Computed values

Al2GaP3 (space group P3m1, #156) | GGA-PBEsol | bulk modulus B0: 86 GPa
CrOF2 (space group P4/mmm, #123) | r²SCAN (remark: not the ground state) | bulk modulus B0: 150 GPa
FeSr2O3H (space group Immm, #71) | SevenNet-l3i5 (machine-learned potential) | bulk modulus B0: 119 GPa
Fe2Y4Mg3 (space group P2/m, #10) | GGA-PBEsol | bulk modulus B0: 48 GPa